First-principles data

crystal & space group & system & theory & remark & result \\
\hline
Al$_{6}$NAsSb$_{4}$ & C2 & Bi incorporated on the Sb sublattice (site 1 of 4), substitution level 1/16 & r²SCAN+SOC & doubtful: it includes the strain energy of another functional's geometry & ΔE$_{sub}$ 0.80 eV \\
LaPdP (lanthanum palladium phosphide) & P6$_{3}$/mmc & (11-20) facet, 8.5 Å thin film & PET-MAD-S 1.6 (machine-learned potential) & - & surface formation energy 1.30 J m-2 \\
Ba8ZnHg3O12 & P1 & - & GGA-PBEsol & - & enthalpy of mixing ΔH$_{mix}$ from the C2/c end members Ba$_{2}$ZnO$_{3}$ and Ba$_{2}$HgO$_{3}$ 5.351 meV/atom \\
fergusonite LuNbO$_{4}$ & C2/c & Mn incorporated on the Lu sublattice, substitution level 1/4 & HISS & - & calculated largest energy gap near the Fermi level 3.632 eV; calculated occupied-unoccupied gap 3.632 eV; total spin moment per cell 4 μB; largest local magnetic moment (spin contribution) 3.528 μB \\
NaGaCl$_{4}$ (sodium gallium chloride) & P2$_{1}$2$_{1}$2$_{1}$ & K incorporated on the Na sublattice, substitution level 1/4 & N12-SX & - & calculated largest energy gap near the Fermi level 6.009 eV; calculated occupied-unoccupied gap 6.009 eV \\
intermetallic Ru$_{3}$Rh & Imm2 & (100) facet, 4.0 Å thin film & MACE-MPA-0 (machine-learned potential) & - & surface formation energy 2.95 J m-2 \\
K$_{3}$PtH$_{5}$ (potassium platinum hydride) & P4/mbm & Fe incorporated on the Pt sublattice, substitution level 1/4 & SCAN & - & total spin moment per cell 2 μB; largest local magnetic moment (spin contribution) 1.956 μB \\
CsCl-type USb & - & P incorporated on the Sb sublattice, substitution level 1/16 & r²SCAN & - & average DOS within approximately ±0.4 eV of the Fermi level 1.095 states/eV per atom; spin polarization around the Fermi energy 78.19 %; total spin moment per cell 48.19 μB; largest local magnetic moment (spin contribution) 2.690 μB \\
SnPt3Se8 & C2/m & neutral F interstitial, 24-atom cell & rVV10 & doubtful: it relaxed to a cell whose proportions differ from the given one's by over 8% & average DOS within approximately ±0.4 eV of the Fermi level 0.234 states/eV per atom \\
chalcopyrite ZnGeP$_{2}$ & I-42d & Pb incorporated on the Zn sublattice, substitution level 1/8 & MS0 & doubtful: it includes the strain energy of another functional's geometry & ΔE$_{sub}$ 3.19 eV \\
Cd$_{3}$Zn$_{3}$SeTe$_{5}$ & P3m1 & neutral Te vacancy (site 4 of 5), simulation box of 36 atoms & r²SCAN & - & mean outward displacement of first-shell atoms from the defect site -0.645 Å; maximum host-atom displacement 0.712 Å \\
intermetallic W$_{2}$CoPt & I4/mmm & (100) facet, 3.8 Å thin film & MACE-MPA-0 (machine-learned potential) & - & surface formation energy 2.54 J m-2 \\
SrCuMnSe$_{3}$ (strontium copper manganese selenide) & P2$_{1}$/m & neutral Se vacancy (next to 3 Mn), simulation box of 24 atoms & r²SCAN & - & average DOS within approximately ±0.4 eV of the Fermi level 0.360 states/eV per atom; spin polarization around the Fermi energy 75.82 %; total spin moment per cell 18.1 μB; largest local magnetic moment (spin contribution) 4.330 μB \\
Ta$_{2}$InSe$_{2}$S$_{2}$ & Cm & neutral Se vacancy, 35-atom supercell, elemental reference states & r²SCAN & - & defect formation enthalpy ΔH$_{f}$ 3.40 eV \\
MgCuSi (magnesium copper silicide) & P31m & neutral Mg antisite on the Si site (next to 3 Cu and 6 Mg), 27-atom supercell, elemental reference states & r²SCAN & - & defect formation enthalpy ΔH$_{f}$ 0.88 eV \\
TiAl2 & P63/mmc & (10-10) surface, 13.2 Å film & HSEsol & - & average DOS within approximately ±0.2 eV of the Fermi level 0.323 states/eV per atom \\
SrMgIrGe$_{2}$ (strontium magnesium iridium germanide) & I-4m2 & neutral Ge antisite on the Ir site, 25-atom supercell, elemental reference states & r²SCAN & - & defect formation enthalpy ΔH$_{f}$ 0.32 eV \\
MgZn5S3Te3 & P3m1 & I substituting for S (next to 4 Zn), 1 in 9 & r²SCAN & - & length of lattice vector a 4.167 Å; unit-cell edge length c 20.19 Å; mean dopant–neighbour distance over the 4 closest atoms 2.889 Å; atomic volume change ΔΩ/Ω$_{0}$ 3.491 % \\
Pt5PdTe12 & C2/m & neutral Te vacancy (site 3 of 4), 36-atom cell, from the pure elements & r²SCAN & doubtful: it includes the strain energy of another functional's geometry & defect formation enthalpy ΔH$_{f}$ 1.63 eV \\
Zr4TiZn & P4/mmm & (101) surface, 12.0 Å film & GAM & doubtful: it includes the strain energy of another functional's geometry & surface formation energy 2.17 J m-2 \\
Na$_{2}$MgSnSe$_{4}$ (sodium magnesium tin selenide) & I-4 & (100) facet, 13.8 Å thin film & HSE & - & calculated electronic band gap 2.58 eV \\
Sc3Ru2Al & P4/mmm & (110) surface, 9.1 Å film & SOGGA & - & work function 4.00 eV \\
Zr$_{2}$MoN$_{3}$ (zirconium molybdenum nitride) & C2/m & neutral N vacancy (site 2 of 4), simulation box of 36 atoms & r²SCAN & - & mean outward displacement of first-shell atoms from the defect site 0.015 Å; maximum host-atom displacement 0.082 Å \\
Tl2HgSiTe4 & I-42m & neutral Hg vacancy, 32-atom cell & r²SCAN & - & mean outward displacement of first-shell atoms from the defect site -0.003 Å; maximum host-atom displacement 0.237 Å \\
BaPbOsO6 & P312 & neutral Ba interstitial, 27-atom cell, from the pure elements & GGA-PBEsol & doubtful: a reported test of magnetic order or of stability may not show what is said of it & defect formation enthalpy ΔH$_{f}$ -3.72 eV \\
Si3C4 & Imm2 & - & GGA-PBEsol & - & average DOS within approximately ±0.4 eV of the Fermi level 0.110 states/eV per atom \\
TiSnSSe$_{3}$ & Cm & - & r²SCAN+D3(BJ) & - & calculated electronic band gap 0.00 eV \\
GdCuS$_{2}$ (gadolinium copper sulfide) & P2$_{1}$/c & (110) facet, 9.3 Å thin film & r²SCAN & - & surface formation energy 0.69 J m-2 \\
intermetallic Sr$_{5}$CaZn$_{6}$ & Cmmm & (100) facet, 8.0 Å thin film & GGA-PBEsol & - & work function 2.81 eV \\
intermetallic Zr$_{4}$Ag & I4/mmm & (101) facet, 9.4 Å thin film & r²SCAN & - & average DOS within approximately ±0.2 eV of the Fermi level 1.143 states/eV per atom \\
ordered Ta$_{0.5}$Nb$_{0.5}$Ge$_{2}$ & C2/m & (010) facet, 10.1 Å thin film & HSE & - & calculated electronic band gap 0.00 eV \\
Hf5Te4 & I4/m & - & N12 & - & average DOS within approximately ±0.2 eV of the Fermi level 0.589 states/eV per atom \\